First-principles data

We ran r²SCAN on an unsupported 3.08-nm-thick nanosheet with (100) faces, made of iridium (Ir) [Fm-3m] (16 monolayers, 300 K, transport along [001]) (remark: not checked against measurements) and found that its ballistic Landauer conductance per unit width at μ − E_F = -0.2 eV is 66.3 G₀/nm, its ballistic Landauer conductance per unit width at μ − E_F = -0.1 eV is 67.5 G₀/nm, its ballistic Landauer conductance per unit width at μ − E_F = +0.1 eV is 69.8 G₀/nm and its ballistic Landauer conductance per unit width at μ − E_F = +0.2 eV is 69.6 G₀/nm.